First-principles data

compound; space group; theory; electrons per atom (filled shells, Mo 4d); band centre from the Fermi level (filled shells, Mo 4d) [eV]; electrons per atom (filled shells, Si 3p); band centre from the Fermi level (filled shells, Si 3p) [eV]; electrons per atom (filled shells, C 2p); band centre from the Fermi level (filled shells, C 2p) [eV]
LaWMoSi2C; Pmmm; r2SCAN; 5.3; -3.07; 2.8; -3.58; 3.2; -4.39